First-principles data

In2Ga2AlAs2P3 [Cm] / HSE06@PBE / theoretical electronic band gap 1.6 eV
β-TaNO(010) surface, 5.1 Å slab / HSE06@PBE / E$_{vac}$ − E$_{CBM}$ 2.3 eV
K$_4$ZnAs$_2$ [R-3m, rhombohedral] / PBE0@PBE / theoretical smallest direct gap 2.156 eV
TaMo$_2$SbN$_2$(110) surface [P4mm, tetragonal], 8.7 Å slab / PET-OMAD-S (machine-learned potential) / E$_{surf}$ 1.2 J/m^2
NaCl-type caesium iodide(001) surface, 7.6 Å slab / DFT-r2SCAN (remark: doubtful: it includes the strain energy of another functional's geometry) / E$_{surf}$ 0.1 J/m^2
InGaSc$_2$O$_6$ [Cm, monoclinic] / MACE-MPA-0+D3(BJ) (machine-learned potential) / bulk elastic modulus 122 GPa
InGaZnO4 [R3m], (11-20) surface, 8.3 Å film / DFT-PBEsol / E$_{surf}$ 1.1 J/m^2
Al2PSb [R3m], (11-20) surface, 10.3 Å film / DFT-HSE06 / theoretical electronic band gap 1.0 eV
CuPt-ordered InAlP2 [R3m], neutral P vacancy (next to 3 Al and 1 In), 28-atom cell / DFT-PBEsol / mean outward relaxation of the nearest neighbours around the defect -0.128 angstrom / maximum host-atom displacement 0.894 angstrom
SiSn [P-6m2, hexagonal] / DFT-r2SCAN / unit cell dimension a 4.233 angstrom / unit-cell parameter c 6.996 angstrom / ρ 4.489 g/cm^3 / mean distance to the closest neighbouring atom 2.487 angstrom / average bond length from Sn to its 4 closest atoms 2.661 angstrom
defect chalcopyrite manganese gallium sulfide, neutral gallium vacancy (site 1 of 2), 35-atom host supercell, chemical potentials taken from the elemental phases / PET-OMat-S (machine-learned potential) / defect formation energy 3.8 eV
delta′-niobium(III) nitride(10-10) surface [P6$_3$/mmc, hexagonal], 7.7 Å slab / DFT-PBE (remark: doubtful: it includes the strain energy of another functional's geometry) / E$_{surf}$ 2.3 J/m^2